hydroxylated monoclinic HfO2(001), with 7.6 bridging OH per nm², then modified (added HCl: 5.7 per nm²), recoil ejection of Cl from the surface, kick along the outward normal to the Cl atom, which has no covalent bonds to the surface and is outermost, 1.06 nm² cell at 0 K by r2SCAN molecular dynamics (remark: not checked against measurements; it's an ion on the surface but leaves neutral, so this includes moving an electron; from the kinematics of one elastic head-on hit from behind, so not a sputtering threshold) -> incident He ion energy Ei at which T_max reaches the recoil threshold 15.0 eV, incident Ne ion energy Ei at which T_max reaches the recoil threshold 5.90 eV, incident Ar ion energy Ei at which T_max reaches the recoil threshold 5.47 eV, incident Kr ion energy Ei at which T_max reaches the recoil threshold 6.53 eV, incident Xe ion energy Ei at which T_max reaches the recoil threshold 8.14 eV, minimum incident electron energy to transfer the threshold recoil energy 81.6 keV